HSE06 predicts that Ti on B's site in BN in F-43m (charge -1, spin 1, about Td symmetry) has a summed spin population Σρ(B) of 0.18 electrons, a summed spin population Σρ(N) of 0.24 electrons and a summed spin population Σρ(Ti) of 1.58 electrons.
r2SCAN on HSE06 geometries predicts that the B-Fe pair (B_Ga–Fe_Ga) in wurtzite GaN (charge state 0, total spin 5/2, approximate point group C1) has a summed spin population Σρ(B) of 0.01 electrons, a summed spin population Σρ(Fe) of 4.00 electrons, a summed spin population Σρ(Ga) of 0.11 electrons and a summed spin population Σρ(N) of 0.88 electrons.
PBEsol on HSE06 geometries gives the B-Cl pair (B_C–Cl_C) in 4H-SiC (4H polytype, C(h) and C(k) sites, q = +1, S = 1/2, symmetry ~Cs) a summed spin population Σρ(B) of 0.00 electrons, a summed spin population Σρ(C) of 0.31 electrons, a summed spin population Σρ(Cl) of 0.02 electrons and a summed spin population Σρ(Si) of 0.67 electrons.
HSE06 predicts that the B-Si pair (B_Si–Si_Hf) in zircon-type HfSiO4 (-2 charge state, S = 1/2, symmetry close to Cs) has a summed spin population Σρ(B) of 0.00 electrons, a summed spin population Σρ(Hf) of 0.01 electrons, a summed spin population Σρ(O) of 0.36 electrons and a summed spin population Σρ(Si) of 0.63 electrons.